Computed values

B20 nickel monosilicide, Ru substituting for Si, substitution level 1/16 by DFT (r2SCAN) → unit cell dimension a 4.485 Å, average distance from the dopant site to its 7 nearest neighbors 2.519 Å, relative change in mean atomic volume 1.394 %